When the orthorhombic GeSiO4(010) surface (Cmmm, no. 65) (thickness t = 12.3 Å) is calculated with PBE (remark: doubtful: it includes the strain energy of another functional's geometry), the surface energy per unit area is 0.90 J/m².